DFT results

[HSE06] N-for-Si substitution at the abrupt interface of SiO2 with (111)-oriented Si, 1.95 x 10^14 cm^-2 (remark: another sort of site lies lower; energies inside the oxide are probably several eV too high; an idealized interface; this method failed its lab check): energy relative to the main interface site (in place of O, in the interface) = -0.36 eV
[r2SCAN] F_i at the NiSi(010)/Si(001) interface, 1.69 x 10^14 cm^-2 (remark: another sort of site lies lower; a lone dopant may differ; an idealized interface; this method failed its lab check): energy relative to the main interface site (as an interstitial, in the interior of Si) = 1.37 eV, energy relative to the main interface site (as an interstitial, in the interface) = 0.00 eV, energy relative to the main interface site (in place of Si, in the first atomic layer of NiSi) = -0.70 eV, energy relative to the main interface site (as an interstitial, in the interior of NiSi) = 2.78 eV, energy relative to the main interface site (in place of Ni, in the interior of NiSi) = 1.99 eV
[HSE06] Cl_i at the MoSi2(110)/Si(111) interface, 1.95 x 10^14 cm^-2 (remark: another sort of site lies lower; a nearly equal site gives another shift; the contact is strongly strained; a lone dopant may differ; an idealized interface; the same calculation in r2SCAN failed its lab check): energy relative to the main interface site (as an interstitial, in the interior of Si) = 2.50 eV, energy relative to the main interface site (in place of Si, in the first atomic layer of MoSi2) = -0.53 eV, energy relative to the main interface site (as an interstitial, in the interface) = 0.00 eV, energy relative to the main interface site (as an interstitial, in the interior of MoSi2) = 9.37 eV